Calculated properties

- O4 Si1 Sr2 (space group P2_1/m): rigid-ion Morse (force field) (remark: without LO-TO splitting) top zone-centre optical mode 882 cm⁻¹